## HgIn2Bi (space group Fm-3m)
r²SCAN+rVV10 results
intensity reflection coefficient at 450 nm: 76 %
intensity reflection coefficient at 550 nm: 72 %
intensity reflection coefficient at 633 nm: 65 %
intensity reflection coefficient at 650 nm: 63 %

## Sc2MoNi9 (space group P4/mmm)
DFT (r2SCAN) results
intensity reflection coefficient at 450 nm: 63 %
intensity reflection coefficient at 550 nm: 67 %
intensity reflection coefficient at 633 nm: 61 %
intensity reflection coefficient at 650 nm: 61 %